Computed values

## Sr3PbSeS3 (Pm-3m), carriers: electrons
HSE06 with spin-orbit coupling where it matters, at 300 K results
electron density-of-states effective mass (HSE06): 0.13 m_0

## CsAgTe (C2/m), carriers: both
HSE06 with spin-orbit coupling where it matters, at 300 K results
electron density-of-states effective mass (HSE06): 0.24 m_0
HSE06 density-of-states hole mass m_dh: 2.02 m_0

## AsSe (P21/c), carriers: electrons
HSE06 with spin-orbit coupling where it matters, at 300 K results
electron density-of-states effective mass (HSE06): 0.67 m_0

## AlGeSe (R-3m)
HSE06 with spin-orbit coupling where it matters, at 300 K results
electron density-of-states effective mass (HSE06): 1.75 m_0

## SrCdO2 (Fd-3m)
HSE06 with spin-orbit coupling where it matters, at 300 K results
electron density-of-states effective mass (HSE06): 0.29 m_0

## InSiPS (P63mc)
HSE06 with spin-orbit coupling where it matters, at 300 K results
electron density-of-states effective mass (HSE06): 2.31 m_0

## ZnGaON (R3m)
HSE06 with spin-orbit coupling where it matters, at 300 K results
electron density-of-states effective mass (HSE06): 0.22 m_0

## Ag2BeSiO4 (C2221)
HSE results
electron density-of-states effective mass (HSE06): 0.47 m_0
electron complexity factor (HSE06): 1
m_e* (HSE06, lightest direction): 0.37 m_0
maximum eigenvalue of the electron effective mass tensor at the HSE06 level: 0.55 m_0
assured HSE06 conduction-band complexity factor: 1
assured electron density-of-states effective mass (HSE06): 0.47 m_0